Computed values

[B2GP-PLYP-D3(BJ)//ωB97X-D3(BJ)] fragmentation of gas-phase CF3CH=CHF into neutral CF3CHCF and the atomic hydrogen anion upon electron capture, parent molecule: (E)-1,3,3,3-tetrafluoropropene (remark: not checked against measurements): 0 K thermochemical limit for the reaction = 4.29 eV
[CCSD(T)//ωB97X-D3(BJ)] appearance of F⁺ from gaseous NbF2 under electron impact (co-products: NbF + 2 e⁻) (remark: not checked against measurements): 0 K thermochemical limit for the reaction = 24.04 eV
[CCSD(T)//ωB97X-D3(BJ)] formation of the RuOCl3⁺/Cl⁻ ion pair in electron collisions with free RuOCl4 molecules (remark: not checked against measurements; some of this molecule's thresholds have a large triples correction): 0 K thermochemical limit for the reaction = 7.88 eV
[CCSD(T)//ωB97X-D3(BJ)] e + Re(NH2) → Re+ + NH2- + e (ion-pair production, gas phase) (remark: not checked against measurements): 0 K thermochemical limit for the reaction = 9.48 eV
[ωB97M-V//ωB97X-D3(BJ)] gas-phase dissociative ionization e⁻ + i-C3F7 → C3F6⁺ + F + 2 e⁻, parent molecule: heptafluoroisopropyl radical (remark: not checked against measurements): 0 K thermochemical limit for the reaction = 13.13 eV
[ωB97M-V//ωB97X-D3(BJ)] gas-phase dissociative electron attachment e⁻ + Mg(OH)(OEt) → Mg(OEt) + OH⁻ (remark: not checked against measurements): 0 K thermochemical limit for the reaction = 2.98 eV
[B2GP-PLYP-D3(BJ)//ωB97X-D3(BJ)] the gas-phase dissociative ionization e⁻ + AsHMe → AsH⁺ + CH3 + 2 e⁻ (remark: not checked against measurements): 0 K thermochemical limit for the reaction = 11.92 eV
[PBE0-D3(BJ)//ωB97X-D3(BJ)] the gas-phase dissociative ionization e⁻ + HfCp2H → HfCp2⁺ + H + 2 e⁻ (remark: not checked against measurements): 0 K thermochemical limit for the reaction = 8.53 eV